P6_3/mmc Mg(10-10)/P6/mmm MgB2(10-11) junction, lattice match 3 by r²SCAN+rVV10 -> W_sep 1.62 J/m2, shortest distance across the interface 2.34 Å, contact potential difference V_CPD 0.0555 eV
P-3m1 Mg3Sb2(10-11)/P-3m1 La2O2S(0001) junction by r²SCAN+rVV10 -> W_sep 0.719 J/m2, shortest distance across the interface 1.97 Å, dipole-induced potential shift at the interface 0.823 eV
Pm-3m ZrRu(100)/Fm-3m HfN(100) junction by r²SCAN+rVV10 -> W_sep 5.48 J/m2, shortest distance across the interface 2.12 Å, contact potential difference V_CPD 1.90 eV
Fm-3m Li2O(111) on F-43m GaN(111)A by r²SCAN+rVV10 with HSE06 band edges -> valence band offset of Li2O with respect to GaN -1.65 eV, conduction band offset of Li2O with respect to GaN 2.02 eV
CdI2/PtO2 van der Waals heterostructure by HSE06 with r²SCAN's spin-orbit shift -> theoretical band gap E_g of PtO2 3.43 eV, theoretical band gap E_g of CdI2 3.12 eV
NiY2KC5 (Pmn2_1) by r2SCAN -> mean atomic volume 16.2 A^3/atom
I-42m Cu2HgGeS4(001)/I-42m Cu2CdGeSe4(001) heterostructure by r²SCAN+rVV10 with HSE06 band edges -> valence band offset of Cu2HgGeS4 with respect to Cu2CdGeSe4 -0.241 eV, conduction band offset of Cu2HgGeS4 with respect to Cu2CdGeSe4 0.0143 eV
R-3m PtCoO2(01-12)/P6_3mc GaN(0001)A junction by r²SCAN+rVV10 (remark: this method failed a lab check: work of separation) -> W_sep 2.25 J/m2
Ibam SiSe2(110)/I4/mmm Bi2O2Se(103) junction by r²SCAN+rVV10 -> W_sep 0.240 J/m2, shortest distance across the interface 2.70 Å, dipole-induced potential shift at the interface -0.0723 eV
K0.5Ag0.5NbO3/KNbO3 on K0.5Ag0.5NbO3(001) by a dielectric-dependent hybrid + spin-orbit coupling (remark: this method failed a lab check: barrier for electrons) -> conduction band offset of KNbO3 with respect to K0.5Ag0.5NbO3 -0.0752 eV
interface of CaSnO3 with AgNbO3, strained to La0.5Y0.5ScO3 (001) by a dielectric-dependent hybrid + spin-orbit coupling -> valence band offset of CaSnO3 with respect to AgNbO3 -1.49 eV, theoretical band gap E_g of CaSnO3 4.79 eV, theoretical band gap E_g of AgNbO3 2.24 eV
I4mm Pb2ZrTiO6(110) [perovskite (100)]/Fd-3m C(100) junction by r²SCAN+rVV10 -> shortest distance across the interface 1.43 Å
interface of InAs with Al0.25Ga0.75As0.375Sb0.625, strained to AlAs0.25Sb0.75 (001) by HSE06 + spin-orbit coupling -> conduction band offset of Al0.25Ga0.75As0.375Sb0.625 with respect to InAs 0.766 eV, valence band offset of InAs with respect to Al0.25Ga0.75As0.375Sb0.625 -0.321 eV, theoretical band gap E_g of InAs 0.307 eV, theoretical band gap E_g of Al0.25Ga0.75As0.375Sb0.625 0.752 eV
Fm-3m RbI(100) on Fm-3m KF(100) by r²SCAN+rVV10 -> W_sep 0.242 J/m2, shortest distance across the interface 2.87 Å, dipole-induced potential shift at the interface 0.441 eV
Os(0001) bonded to Ta2C(0001) by r²SCAN+rVV10 -> W_sep 6.37 J/m2, effective work of adhesion min(W_sep, 2γ_metal) 6.37 J/m2, angle of contact 41.7 deg, interfacial distance 2.33 Å
interface of ZnTe with InAs0.5P0.5, strained to InAs0.3125P0.6875 (110) by HSE06 + spin-orbit coupling (remark: this method failed a lab check: barrier for electrons) -> conduction band offset of InAs0.5P0.5 with respect to ZnTe -1.38 eV
IrO2/InAs(110) metal-semiconductor junction by r²SCAN with HSE06 band edges (remark: this method failed a lab check: a barrier's change between two contacts on one III–V crystal; this method failed a lab check: a barrier's change between two nitrides or other such compounds on Si or Ge) -> E_c − E_F at the interface -0.428 eV, E_F − E_v at the interface 0.677 eV
Fm-3m PbF2(110) on Fm-3m Na2Te(110) by r²SCAN+rVV10 -> W_sep 0.548 J/m2, shortest distance across the interface 2.18 Å, dipole-induced potential shift at the interface -0.212 eV
Pm-3m BaSnO3(100)/I4/mcm Ba3TiS5(001) heterostructure by r²SCAN+rVV10 with HSE06 band edges -> valence band offset of BaSnO3 with respect to Ba3TiS5 -2.43 eV, conduction band offset of BaSnO3 with respect to Ba3TiS5 -2.05 eV
Sb on InAlP2(001) by r2SCAN -> interfacial energy 0.628 J/m2
I4_1/amd LuPO4(100)/I4_1/amd HfSiO4(100) heterostructure by r²SCAN+rVV10 with HSE06 band edges -> valence band offset of LuPO4 with respect to HfSiO4 -0.132 eV, conduction band offset of LuPO4 with respect to HfSiO4 0.868 eV
P4/nmm LaOCl(001)/F-43m SiGe(110) heterostructure by r²SCAN+rVV10 with HSE06 band edges -> valence band offset of LaOCl with respect to SiGe -2.97 eV, conduction band offset of LaOCl with respect to SiGe 1.63 eV
Fm-3m Na2S(111)/P6_3/mmc GaS(0001) junction by r²SCAN+rVV10 -> W_sep 0.206 J/m2, shortest distance across the interface 2.96 Å, dipole-induced potential shift at the interface -0.240 eV
BL VCl3 by r²SCAN+rVV10 (remark: this method failed a lab check: normal stiffness) -> out-of-plane interlayer stiffness 51.3 GPa/nm